DFT results

At the HSE06 level, tetragonal CrRu2Zn(110) (P4/mmm) (slab thickness = 4.1 Å) shows a calculated bandgap of 0.0 eV. According to HSE06, the (100) surface of V10Mn (C2/m) (20.6 Å film) has a calculated bandgap of 0.0 eV. According to HISS, monoclinic CoPdNi(100) (C2/m) (slab thickness = 5.3 Å) has a calculated bandgap of 0.0 eV. According to HSE06+D3, a sheet of MgCd2Cl6 (C2/m) (1 layer) has a calculated bandgap of 5.6 eV. At the PBEsol level, tetragonal SrYSe2F (P4/nmm) shows a calculated bandgap of 0.0 eV. According to HSE12, tetragonal Ti2ZrCoRh2 (I4mm) has a calculated bandgap of 0.0 eV. At the BLYP level, the (110) surface of Al2Se3 (Imm2) (10.9 Å film) shows a calculated bandgap of 2.3 eV. Experimentally, bulk Al2Se3 (α) has a band gap of 3.1 eV. At the HSE06 level, monoclinic NbV3As4Te4 (C2) shows a calculated bandgap of 0.0 eV.